First-principles data

Measurements on unstrained HfSiO4 (amorphous) find a band gap of 6.0 eV. With DFT (LDA), we obtain for HfSiO4 (space group Fmmm) (+2.4% biaxial strain in the (100) plane, other dimensions held) a theoretical band-gap energy of 4.2 eV.